{"formula": "C9H10ClN3O", "sg": "P-1", "xc": "r²SCAN+rVV10", "distance to the next valence band [eV]": 0.00}
{"formula": "low-cristobalite aluminum phosphate", "xc": "DFT (r2SCAN)", "mean electron mass [electron masses]": 0.55}
{"formula": "CoNbTe₂", "sg": "#156", "xc": "DFT (r2SCAN)", "r2SCAN gap without the coupling [eV]": 0.56}
{"formula": "VFeRuGe", "sg": "#216", "xc": "DFT (r2SCAN)", "energy of formation [eV per atom]": -0.25}
{"formula": "Sr₃Te₂O₉", "sg": "#194", "xc": "DFT (r2SCAN)", "mean Bader basin volume (Sr) [Å³]": 16.9, "mean Bader basin volume (Te) [Å³]": 8.8, "mean Bader basin volume (O) [Å³]": 13.9}
{"formula": "CsK₂Na₃Br₆", "sg": "#12", "xc": "r²SCAN+rVV10", "quadrupole coupling size (K) [MHz]": 1.58, "highest NQR line (K) [MHz]": 0.803}
{"formula": "CuI", "sg": "P3m1", "xc": "r²SCAN+rVV10", "electrons per atom (filled shells, Cu 3d)": 9.9, "band centre from the valence band top (filled shells, Cu 3d) [eV]": -1.77, "electrons per atom (filled shells, I 5p)": 5.4, "band centre from the valence band top (filled shells, I 5p) [eV]": -3.53}
{"formula": "EuNiAmSbO₆", "sg": "#216", "xc": "hybrid DFT (HSE06)", "computed gap of one spin [eV]": 4.00}
{"formula": "CsMg2Hg2As3", "sg": "P-4m2", "xc": "r²SCAN + SOC", "valence split off energy [eV]": 0.21, "valence spin splitting [meV]": 10, "valence spin splitting coefficient α [eV Å]": 0.54, "conduction spin splitting [meV]": 0.00, "conduction spin splitting coefficient α [eV Å]": 0.22}
{"formula": "K₂MnHf₂Te₆", "sg": "#12", "xc": "r²SCAN+rVV10", "sizes of spin moments (with spin-orbit coupling, Mn) [μB]": 4.45}
{"formula": "barium hexagallate", "sg": "#186", "xc": "DFT (r2SCAN)", "bulk over shear modulus": 2.14, "longitudinal sound speed [km/s]": 6.92, "transverse sound speed [km/s]": 3.71, "mean sound speed [km/s]": 4.15, "Debye temperature [K]": 564, "minimum lattice thermal conductivity [W/(m K)]": 1.7}
{"formula": "ferric hypophosphite", "sg": "#148", "xc": "r²SCAN+rVV10", "field gradient Vzz (P) [×10²¹ V/m²]": -2.72, "field gradient's asymmetry (P)": 0.52}
{"formula": "Pt₃Sb₂S₂", "sg": "#199", "xc": "DFT (r2SCAN)", "states at the Fermi level per eV per atom of its element (Pt 5d)": 0.14, "states at the Fermi level per eV per atom of its element (Sb 5s)": 0.053, "states at the Fermi level per eV per atom of its element (Sb 5p)": 0.28, "states at the Fermi level per eV per atom of its element (S 3p)": 0.081}
{"formula": "Ba4MgZn3", "sg": "P4/mmm", "xc": "DFT (r2SCAN)", "unscreened plasma energy of free electrons [eV]": 4.15, "least unscreened plasma energy over polarisations [eV]": 3.96, "lowest plasmon [eV]": 8.13, "plasmonic quality −ε1/ε2 at 633 nm": 0.10, "sunlight absorbed by an opaque piece [%]": 38, "daylight through a 10 nm film [%]": 33}
{"formula": "K₂ScPaSe₄", "sg": "#10", "xc": "r²SCAN+rVV10", "field gradient Vzz (Sc) [×10²¹ V/m²]": -0.36, "field gradient's asymmetry (Sc)": 0.23, "quadrupole coupling size (Sc) [MHz]": 1.93, "highest NQR line (Sc) [MHz]": 0.412}
{"formula": "Cs2Na3I5", "sg": "C2/m", "xc": "r²SCAN+rVV10", "mean Bader basin volume (Cs) [Å³]": 40.4, "mean Bader basin volume (Na) [Å³]": 10.9, "mean Bader basin volume (I) [Å³]": 59.8}